DFT results

compound, system, method, remark, initial-state O 1s binding-energy shift (relative to its element's mean in the defect-free film) [eV], initial-state O 1s binding-energy shift (relative to the same atom without the defect) [eV]
amorphous In2O3, "O atom (bonded to 4 In; 3.26 Å from the defect) at interstitial H (charge -1; as a hydroxyl; nearest metals In at 2.5 Å, In at 2.7 Å, In at 2.9 Å, In at 2.9 Å and In at 3.1 Å)", r2SCAN, "not checked against measurements; a learned potential made the glass; the structure isn't a minimum in HSE06; it may ionize in a larger cell; metals trap two of the electrons, and in HSE06 such forms are almost never as stable as charge +1; without the cell's charged background, about 0.2 eV higher per unit of positive charge; with the core hole its sign may differ", -0.01, -0.07
amorphous gallium zinc oxide with an atomic Ga:Zn ratio of 5:1, "O atom (bonded to 3 Ga; 3.87 Å from the defect) at an O vacancy with one H 4.0 Å away (charge +1; as H on metal; the missing O was bonded to 3 Ga; the metals nearest to the vacant site are Ga at 1.7 Å, Ga at 2.1 Å, Ga at 2.4 Å, Ga at 3.0 Å and Ga at 3.4 Å)", r2SCAN, "not checked against measurements; a learned potential made the glass; includes a lasting rearrangement of the glass; without the cell's charged background, about 0.2 eV higher per unit of positive charge; with the core hole its sign may differ", 0.33, -0.03